crystal  space group  system  method  remark  result
rhombohedral GaInZnO<sub>4</sub>  R3m  gold dopant on a zinc site (AuZn), ordered approximant, net defect charge +1 e, 1×10²⁶ defects/m³, e-ph scattering omitted  HSE06 (partly with r²SCAN force constants) + T-matrix and Boltzmann transport  the same calculation in r2SCAN missed its lab check on dopants that give free carriers; the defect's scattering is probably a little low; the real, disordered material conducts heat much less well  mean defect scattering rate of 0.5 THz phonons 0.048 ns⁻¹; mean defect scattering rate of 1 THz phonons 0.92 ns⁻¹; mean defect scattering rate of 1.5 THz phonons 7.7 ns⁻¹; mean defect scattering rate of 2 THz phonons 79 ns⁻¹; mean defect scattering rate of 3 THz phonons 77 ns⁻¹; mean defect scattering rate of 4 THz phonons 80 ns⁻¹
monoclinic HfO<sub>2</sub>  P2<sub>1</sub>/c  sodium dopant on a hafnium site (NaHf), -3 charge state, 1 × 10²⁰ defects per cm³, excluding phonon scattering by free carriers  HSE06 (partly with r²SCAN force constants) + T-matrix and Boltzmann transport  the same calculation in r2SCAN missed its lab check on dopants that give free carriers; the defect's scattering is probably a little low; the host's anharmonic force constants fit less well than usual  mean defect scattering rate of 1.5 THz phonons 6.2 ns⁻¹; mean defect scattering rate of 2 THz phonons 19 ns⁻¹; mean defect scattering rate of 3 THz phonons 69 ns⁻¹; mean defect scattering rate of 4 THz phonons 88 ns⁻¹; mean defect scattering rate of 6 THz phonons 110 ns⁻¹; mean defect scattering rate of 8 THz phonons 130 ns⁻¹
3C-SiC  F-43m  Pd on C's site, charge +2, no free-carrier scattering, 1e20 defects/cm³  HSE06 (partly with r²SCAN force constants) + T-matrix and Boltzmann transport  the same calculation in r2SCAN missed its lab check on dopants that give free carriers; the defect's scattering is probably a little low; from a small supercell, whose images affect the defect strongly  mean defect scattering rate of 2 THz phonons 110 ns⁻¹; mean defect scattering rate of 3 THz phonons 14 ns⁻¹; mean defect scattering rate of 4 THz phonons 11 ns⁻¹; mean defect scattering rate of 6 THz phonons 31 ns⁻¹; mean defect scattering rate of 8 THz phonons 100 ns⁻¹; mean defect scattering rate of 12 THz phonons 130 ns⁻¹
wurtzite ZnO  -  cadmium dopant on a zinc site (CdZn), charge state 0, 1×10²⁰ defects per cm³  PBEsol (partly with r²SCAN force constants) + T-matrix and Boltzmann transport  the same calculation in r2SCAN missed its lab check  mean defect scattering rate of 1.5 THz phonons 5.8 ns⁻¹; mean defect scattering rate of 2 THz phonons 79 ns⁻¹; mean defect scattering rate of 3 THz phonons 31 ns⁻¹; mean defect scattering rate of 4 THz phonons 24 ns⁻¹
MgO  Fm-3m  Co on Mg's site, neutral, 3 unpaired electrons, 1e20 defects/cm³  r²SCAN + T-matrix and Boltzmann transport  this method missed its lab check; leaves out scattering by the defect's spin or reorientation  mean defect scattering rate of 2 THz phonons 0.23 ns⁻¹; mean defect scattering rate of 3 THz phonons 1.6 ns⁻¹; mean defect scattering rate of 4 THz phonons 8.6 ns⁻¹; mean defect scattering rate of 6 THz phonons 160 ns⁻¹; mean defect scattering rate of 8 THz phonons 41 ns⁻¹; mean defect scattering rate of 12 THz phonons 30 ns⁻¹
zincblende InP  F-43m  gallium dopant on an indium site (GaIn), charge state 0, 1×10²⁰ defects per cm³  PBEsol (partly with r²SCAN force constants) + T-matrix and Boltzmann transport  the same calculation in r2SCAN missed its lab check  mean defect scattering rate of 0.5 THz phonons 0.018 ns⁻¹; mean defect scattering rate of 1 THz phonons 0.47 ns⁻¹; mean defect scattering rate of 1.5 THz phonons 5.6 ns⁻¹; mean defect scattering rate of 2 THz phonons 31 ns⁻¹; mean defect scattering rate of 3 THz phonons 23 ns⁻¹
cubic AlAs  -  germanium dopant on an arsenic site (GeAs), -1 charge state, 1 × 10²⁰ defects per cm³, excluding phonon scattering by free carriers  HSE06 (partly with r²SCAN force constants) + T-matrix and Boltzmann transport  the same calculation in r2SCAN missed its lab check on dopants that give free carriers; the defect's scattering is probably a little low; the change in the bonds probably reaches beyond the atoms calculated  mean defect scattering rate of 0.5 THz phonons 0.0014 ns⁻¹; mean defect scattering rate of 1 THz phonons 0.025 ns⁻¹; mean defect scattering rate of 1.5 THz phonons 0.14 ns⁻¹; mean defect scattering rate of 2 THz phonons 0.69 ns⁻¹; mean defect scattering rate of 3 THz phonons 18 ns⁻¹; mean defect scattering rate of 4 THz phonons 13 ns⁻¹
zincblende AlP  -  arsenic dopant on a phosphorus site (AsP), charge state 0, 1×10²⁰ defects per cm³  HSE06 (partly with r²SCAN force constants) + T-matrix and Boltzmann transport  the same calculation in r2SCAN missed its lab check  mean defect scattering rate of 1 THz phonons 0.10 ns⁻¹; mean defect scattering rate of 1.5 THz phonons 0.66 ns⁻¹; mean defect scattering rate of 2 THz phonons 3.2 ns⁻¹; mean defect scattering rate of 3 THz phonons 74 ns⁻¹; mean defect scattering rate of 4 THz phonons 68 ns⁻¹; mean defect scattering rate of 6 THz phonons 39 ns⁻¹
monoclinic ZrO<sub>2</sub>  P2<sub>1</sub>/c  zinc dopant on a zirconium site (ZnZr), -2 charge state, 1 × 10²⁰ defects per cm³, excluding phonon scattering by free carriers  r²SCAN + T-matrix and Boltzmann transport  this method missed its lab check on dopants that give free carriers; the defect's scattering is probably a little low; the host's anharmonic force constants fit less well than usual  mean defect scattering rate of 1.5 THz phonons 6.1 ns⁻¹; mean defect scattering rate of 2 THz phonons 25 ns⁻¹; mean defect scattering rate of 3 THz phonons 140 ns⁻¹; mean defect scattering rate of 4 THz phonons 110 ns⁻¹; mean defect scattering rate of 6 THz phonons 110 ns⁻¹; mean defect scattering rate of 8 THz phonons 130 ns⁻¹
w-AlN  -  hydrogen interstitial (H<sub>i</sub>), +1 charge state, 1 × 10²⁰ defects per cm³, excluding phonon scattering by free carriers  HSE06 (partly with r²SCAN force constants) + T-matrix and Boltzmann transport  the same calculation in r2SCAN missed its lab check on dopants that give free carriers; the defect's scattering is probably a little low; rough, as an atom is too loosely held to be harmonic  mean defect scattering rate of 2 THz phonons 10 ns⁻¹; mean defect scattering rate of 3 THz phonons 310 ns⁻¹; mean defect scattering rate of 4 THz phonons 230 ns⁻¹; mean defect scattering rate of 6 THz phonons 65 ns⁻¹; mean defect scattering rate of 8 THz phonons 100 ns⁻¹; mean defect scattering rate of 12 THz phonons 150 ns⁻¹
ZB InAs  -  gallium dopant on an indium site (GaIn), charge state 0, 1×10²⁰ defects per cm³  HSE06 (partly with r²SCAN force constants) + T-matrix and Boltzmann transport  the same calculation in r2SCAN missed its lab check  mean defect scattering rate of 0.5 THz phonons 0.018 ns⁻¹; mean defect scattering rate of 1 THz phonons 0.53 ns⁻¹; mean defect scattering rate of 1.5 THz phonons 7.9 ns⁻¹; mean defect scattering rate of 2 THz phonons 40 ns⁻¹
cubic AlSb  F-43m  tin dopant on an aluminum site (SnAl), +1 charge state, 1 × 10²⁰ defects per cm³, excluding phonon scattering by free carriers  r²SCAN + T-matrix and Boltzmann transport  this method missed its lab check on dopants that give free carriers; the defect's scattering is probably a little low  mean defect scattering rate of 0.5 THz phonons 0.047 ns⁻¹; mean defect scattering rate of 1 THz phonons 1.4 ns⁻¹; mean defect scattering rate of 1.5 THz phonons 41 ns⁻¹; mean defect scattering rate of 2 THz phonons 47 ns⁻¹; mean defect scattering rate of 3 THz phonons 22 ns⁻¹
alpha-Ga2O3  R-3c  Mo on Ga's site, charge +3, no free-carrier scattering, 1e20 defects/cm³  PBEsol (partly with r²SCAN force constants) + T-matrix and Boltzmann transport  the same calculation in r2SCAN missed its lab check on dopants that give free carriers; the defect's scattering is probably a little low; the change in the bonds probably reaches beyond the atoms calculated  mean defect scattering rate of 1.5 THz phonons 5.5 ns⁻¹; mean defect scattering rate of 2 THz phonons 26 ns⁻¹; mean defect scattering rate of 3 THz phonons 170 ns⁻¹; mean defect scattering rate of 4 THz phonons 120 ns⁻¹; mean defect scattering rate of 6 THz phonons 140 ns⁻¹; mean defect scattering rate of 8 THz phonons 140 ns⁻¹
cubic BN  -  nickel dopant on a boron site (NiB), neutral defect with 3 unpaired electrons, concentration 1 × 10²⁰ cm⁻³  PBEsol (partly with r²SCAN force constants) + T-matrix and Boltzmann transport  the same calculation in r2SCAN missed its lab check; leaves out scattering by the defect's spin or reorientation; from a small supercell, whose images affect the defect strongly  mean defect scattering rate of 3 THz phonons 0.61 ns⁻¹; mean defect scattering rate of 4 THz phonons 2.9 ns⁻¹; mean defect scattering rate of 6 THz phonons 110 ns⁻¹; mean defect scattering rate of 8 THz phonons 280 ns⁻¹; mean defect scattering rate of 12 THz phonons 65 ns⁻¹; mean defect scattering rate of 16 THz phonons 96 ns⁻¹
tetragonal GeO<sub>2</sub>  -  sulfur dopant on an oxygen site (SO), charge state 0, 1×10²⁰ defects per cm³  r²SCAN + T-matrix and Boltzmann transport  this method missed its lab check  mean defect scattering rate of 1.5 THz phonons 0.88 ns⁻¹; mean defect scattering rate of 2 THz phonons 3.6 ns⁻¹; mean defect scattering rate of 3 THz phonons 110 ns⁻¹; mean defect scattering rate of 4 THz phonons 27 ns⁻¹; mean defect scattering rate of 6 THz phonons 72 ns⁻¹; mean defect scattering rate of 8 THz phonons 54 ns⁻¹
diamond cubic Si  Fd-3m  B on Si's site, charge -1, no free-carrier scattering, 1e20 defects/cm³  HSE06 (partly with r²SCAN force constants) + T-matrix and Boltzmann transport  the same calculation in r2SCAN missed its lab check on dopants that give free carriers  mean defect scattering rate of 1 THz phonons 0.015 ns⁻¹; mean defect scattering rate of 1.5 THz phonons 0.079 ns⁻¹; mean defect scattering rate of 2 THz phonons 0.28 ns⁻¹; mean defect scattering rate of 3 THz phonons 2.3 ns⁻¹; mean defect scattering rate of 4 THz phonons 18 ns⁻¹; mean defect scattering rate of 6 THz phonons 77 ns⁻¹
cubic BAs  F-43m  Se on As's site, charge +1, no free-carrier scattering, 1e20 defects/cm³  HSE06 (partly with r²SCAN force constants) + T-matrix and Boltzmann transport  the same calculation in r2SCAN missed its lab check on dopants that give free carriers  mean defect scattering rate of 1.5 THz phonons 0.0062 ns⁻¹; mean defect scattering rate of 2 THz phonons 0.019 ns⁻¹; mean defect scattering rate of 3 THz phonons 0.10 ns⁻¹; mean defect scattering rate of 4 THz phonons 0.50 ns⁻¹; mean defect scattering rate of 6 THz phonons 3.2 ns⁻¹; mean defect scattering rate of 8 THz phonons 9.3 ns⁻¹
wurtzite GaN  P6<sub>3</sub>mc  lithium dopant on a gallium site (LiGa), -2 charge state, 1 × 10²⁰ defects per cm³, excluding phonon scattering by free carriers  PBEsol (partly with r²SCAN force constants) + T-matrix and Boltzmann transport  the same calculation in r2SCAN missed its lab check on dopants that give free carriers; the defect's scattering is probably a little low  mean defect scattering rate of 1 THz phonons 0.10 ns⁻¹; mean defect scattering rate of 1.5 THz phonons 0.50 ns⁻¹; mean defect scattering rate of 2 THz phonons 1.5 ns⁻¹; mean defect scattering rate of 3 THz phonons 7.6 ns⁻¹; mean defect scattering rate of 4 THz phonons 34 ns⁻¹; mean defect scattering rate of 6 THz phonons 67 ns⁻¹
tetragonal rutile SnO<sub>2</sub>  -  iron dopant on a tin site (FeSn), defect charge +1, spin moment 3 μ<sub>B</sub>, concentration 1·10²⁰ cm⁻³, neglecting scattering by free electrons and holes  r²SCAN + T-matrix and Boltzmann transport  this method missed its lab check on dopants that give free carriers; the defect's scattering is probably a little low; leaves out scattering by the defect's spin or reorientation; the change in the bonds probably reaches beyond the atoms calculated  mean defect scattering rate of 1.5 THz phonons 0.56 ns⁻¹; mean defect scattering rate of 2 THz phonons 2.0 ns⁻¹; mean defect scattering rate of 3 THz phonons 27 ns⁻¹; mean defect scattering rate of 4 THz phonons 52 ns⁻¹; mean defect scattering rate of 6 THz phonons 77 ns⁻¹; mean defect scattering rate of 8 THz phonons 100 ns⁻¹
zincblende BP  -  oxygen dopant on a phosphorus site (OP), charge 0, 1 unpaired e⁻, defect conc. 1E20/cm³  PBEsol (partly with r²SCAN force constants) + T-matrix and Boltzmann transport  the same calculation in r2SCAN missed its lab check; leaves out scattering by the defect's spin or reorientation; from a small supercell, whose images affect the defect strongly  mean defect scattering rate of 1.5 THz phonons 0.089 ns⁻¹; mean defect scattering rate of 2 THz phonons 0.28 ns⁻¹; mean defect scattering rate of 3 THz phonons 1.5 ns⁻¹; mean defect scattering rate of 4 THz phonons 5.5 ns⁻¹; mean defect scattering rate of 6 THz phonons 42 ns⁻¹; mean defect scattering rate of 8 THz phonons 61 ns⁻¹
zinc-blende GeSi  F-43m  W on Si's site, ordered model, neutral, 2 unpaired electrons, 1e20 defects/cm³  r²SCAN + T-matrix and Boltzmann transport  this method missed its lab check; leaves out scattering by the defect's spin or reorientation; the real, disordered material conducts heat much less well  mean defect scattering rate of 0.5 THz phonons 0.063 ns⁻¹; mean defect scattering rate of 1 THz phonons 1.4 ns⁻¹; mean defect scattering rate of 1.5 THz phonons 17 ns⁻¹; mean defect scattering rate of 2 THz phonons 270 ns⁻¹; mean defect scattering rate of 3 THz phonons 110 ns⁻¹; mean defect scattering rate of 4 THz phonons 74 ns⁻¹
cubic diamond (C)  -  oxygen interstitial (O<sub>i</sub>), charge state 0, 1×10²⁰ defects per cm³  HSE06 (partly with r²SCAN force constants) + T-matrix and Boltzmann transport  the same calculation in r2SCAN missed its lab check; from a small supercell, whose images affect the defect strongly  mean defect scattering rate of 4 THz phonons 42 ns⁻¹; mean defect scattering rate of 6 THz phonons 0.86 ns⁻¹; mean defect scattering rate of 8 THz phonons 2.3 ns⁻¹; mean defect scattering rate of 12 THz phonons 38 ns⁻¹; mean defect scattering rate of 16 THz phonons 74 ns⁻¹; mean defect scattering rate of 24 THz phonons 79 ns⁻¹
wurtzite BeO  P6<sub>3</sub>mc  fluorine dopant on an oxygen site (FO), +1 charge state, 1 × 10²⁰ defects per cm³, excluding phonon scattering by free carriers  HSE06 (partly with r²SCAN force constants) + T-matrix and Boltzmann transport  the same calculation in r2SCAN missed its lab check on dopants that give free carriers; the defect's scattering is probably a little low  mean defect scattering rate of 3 THz phonons 0.22 ns⁻¹; mean defect scattering rate of 4 THz phonons 0.78 ns⁻¹; mean defect scattering rate of 6 THz phonons 15 ns⁻¹; mean defect scattering rate of 8 THz phonons 39 ns⁻¹; mean defect scattering rate of 12 THz phonons 59 ns⁻¹; mean defect scattering rate of 16 THz phonons 45 ns⁻¹
bixbyite In2O3  Ia-3  Zr on In's site, C2-symmetric In site, charge +1, no free-carrier scattering, 1e20 defects/cm³  r²SCAN + T-matrix and Boltzmann transport  this method missed its lab check on dopants that give free carriers; the defect's scattering is probably a little low  mean defect scattering rate of 0.5 THz phonons 0.0033 ns⁻¹; mean defect scattering rate of 1 THz phonons 0.059 ns⁻¹; mean defect scattering rate of 1.5 THz phonons 0.33 ns⁻¹; mean defect scattering rate of 2 THz phonons 1.2 ns⁻¹; mean defect scattering rate of 3 THz phonons 9.9 ns⁻¹; mean defect scattering rate of 4 THz phonons 15 ns⁻¹
α-Al<sub>2</sub>O<sub>3</sub>  R-3c  carbon dopant on an aluminum site (CAl), 1E20 defects/cm3 of charge +1, C relaxes away from the ideal site, phonon scattering by carriers not included  PBEsol (partly with r²SCAN force constants) + T-matrix and Boltzmann transport  the same calculation in r2SCAN missed its lab check on dopants that give free carriers; the defect's scattering is probably a little low  mean defect scattering rate of 2 THz phonons 1.7 ns⁻¹; mean defect scattering rate of 3 THz phonons 8.6 ns⁻¹; mean defect scattering rate of 4 THz phonons 28 ns⁻¹; mean defect scattering rate of 6 THz phonons 180 ns⁻¹; mean defect scattering rate of 8 THz phonons 190 ns⁻¹; mean defect scattering rate of 12 THz phonons 220 ns⁻¹
zincblende GaP  F-43m  molybdenum dopant on a gallium site (MoGa), -1 charge state, 1 × 10²⁰ defects per cm³, excluding phonon scattering by free carriers  HSE06 (partly with r²SCAN force constants) + T-matrix and Boltzmann transport  the same calculation in r2SCAN missed its lab check on dopants that give free carriers; the defect's scattering is probably a little low; from a small supercell, whose images affect the defect strongly  mean defect scattering rate of 0.5 THz phonons 0.0035 ns⁻¹; mean defect scattering rate of 1 THz phonons 0.053 ns⁻¹; mean defect scattering rate of 1.5 THz phonons 0.27 ns⁻¹; mean defect scattering rate of 2 THz phonons 1.2 ns⁻¹; mean defect scattering rate of 3 THz phonons 25 ns⁻¹
ZB GaAs  -  lithium dopant on a gallium site (LiGa), -2 charge state, 1 × 10²⁰ defects per cm³, excluding phonon scattering by free carriers  r²SCAN + T-matrix and Boltzmann transport  this method missed its lab check on dopants that give free carriers; the defect's scattering is probably a little low; the change in the bonds probably reaches beyond the atoms calculated  mean defect scattering rate of 0.5 THz phonons 0.057 ns⁻¹; mean defect scattering rate of 1 THz phonons 1.1 ns⁻¹; mean defect scattering rate of 1.5 THz phonons 11 ns⁻¹; mean defect scattering rate of 2 THz phonons 50 ns⁻¹; mean defect scattering rate of 3 THz phonons 47 ns⁻¹; mean defect scattering rate of 4 THz phonons 53 ns⁻¹
diamond-cubic Ge  -  zinc substitutional (ZnGe), -2 charge state, 1 × 10²⁰ defects per cm³, excluding phonon scattering by free carriers  HSE06 (partly with r²SCAN force constants) + T-matrix and Boltzmann transport  the same calculation in r2SCAN missed its lab check on dopants that give free carriers  mean defect scattering rate of 0.5 THz phonons 0.025 ns⁻¹; mean defect scattering rate of 1 THz phonons 0.45 ns⁻¹; mean defect scattering rate of 1.5 THz phonons 3.3 ns⁻¹; mean defect scattering rate of 2 THz phonons 45 ns⁻¹; mean defect scattering rate of 3 THz phonons 37 ns⁻¹; mean defect scattering rate of 4 THz phonons 9.8 ns⁻¹